Computed values

Formula; Space group; Case; Theory; Remark; Work function [eV]; measured
Sb₄S₃SeTe₂; -; point defect Te_Sb⁰ (site 1 of 4) in a sheet, 20-atom cell; PBEsol+D3; doubtful; 4.45; -
HfTiSe₄; -; point defect Sb_Hf in a sheet, 1 in 6; r2SCAN meta-GGA; -; 5.83; -
CrAu₄(110) surface; I4/m, no. 87; 9.2 Å film; DFT (PBE); -; 5.00; -
Te; -; (0001) surface slab, about 14 Å thick, with S for the outermost Te; HSEsol; doubtful: this k-mesh is coarse for a metal; 5.64; -
K₂TlIn(110) surface; F-43m, no. 216; 5.8 Å film; DFT (PBE); -; 1.99; -
TiAl(11-20) surface; P-6m2, no. 187; 7.1 Å film; DFT (PBE); -; 3.38; -
CrNbC₂(11-20) surface; P-6m2, no. 187; 8.7 Å film; DFT (PBE); doubtful; 3.78; -
C; R-3m, no. 166; two-dimensional (2D) nanosheet, 1 layer; DFT (PBE); -; 4.40; C (graphene): work function 4.5 eV (monolayer, pristine, undoped)